DFT results

F6 K1 Sr2 in No. 71 by r2SCAN -> mean Bader charge (K) 0.91 e, mean Bader charge (Sr) 1.72 e, mean Bader charge (F) -0.72 e